compound & space group & functional & electron mass (at 6° from [101]) [m_e] & electron mass (at 31° from a) [m_e] \\
\hline
TlTiVCl6 & C2/c & r2SCAN+U+rVV10 & 7.9 & 24 \\